Computed values

Formula & Symmetry & Method & Remark & K_0 [GPa] & measured \\
\hline
In2Ga2N3As & P3m1 & PBEsol & - & 116 & - \\
tetragonal Hf2Ir & I4/mmm & MACE-MPA-0 (machine-learned potential) & - & 186 & - \\
orthorhombic Mn2O8WZr & Cmmm & SevenNet-0 (machine-learned potential) & not the ground state & 142 & - \\
orthorhombic BiSc5 & Cmmm & PBEsol & - & 62 & - \\
Ti2Ru5Al3 & P2/m & PET-OMat-S (machine-learned potential) & - & 199 & - \\
monoclinic AuPd8Sn2 & C2/m & PET-OMAD-S (machine-learned potential) & - & 163 & - \\
ZnSiO3 & R3m & vdW-DF2 & - & 168 & ZnSiO3 (high-pressure P21/c clinopyroxene): bulk modulus = 68 GPa (high-pressure phase, K0 referred to zero pressure) \\
monoclinic BaSe6Ta2 & C2/m & PET-MAD-S 1.6 (machine-learned potential) & - & 33 & - \\
rhombohedral Al3LaS6 & R3 & HSE06 & - & 80 & - \\
tetragonal AgCu7 & I4/mmm & PBEsol & - & 160 & - \\
orthorhombic AgPt5Rh3 & Fmm2 & PBEsol & - & 264 & - \\
monoclinic AlGaIn10P12 & Cm & PET-OMat-S (machine-learned potential) & - & 61 & - \\
orthorhombic BeCdP4Si2 & Ama2 & PET-OMat-S (machine-learned potential) & - & 73 & - \\
monoclinic HfIn5Zn2Zr3 & Pm & r²SCAN & - & 99 & - \\
tetragonal AgCa5 & P4/mmm & PBEsol & - & 22 & - \\
orthorhombic AlBi2GaO6 & Pcc2 & SevenNet-0 (machine-learned potential) & - & 80 & - \\
Ba2CP2Br2 & C2/m & PET-MAD-S 1.6 (machine-learned potential) & - & 26 & - \\
rhombohedral InNiO3 & R3c & PET-OMat-S (machine-learned potential) & - & 130 & - \\
monoclinic As2Ga2InSb & Cm & PBEsol & - & 58 & - \\
hexagonal CTi2V & P63/mmc & PBEsol & - & 160 & - \\
rhombohedral AgBa4Li3Pd4Zn4 & R3m & PET-OMat-S (machine-learned potential) & - & 36 & - \\
La2Zn2Al3 & Cmcm & LDA & - & 70 & - \\
orthorhombic Pd3Pt3W2 & C222 & MACE-MPA-0 (machine-learned potential) & - & 262 & - \\
tetragonal Ga3Ni12V & P4/mmm & PBEsol & - & 216 & - \\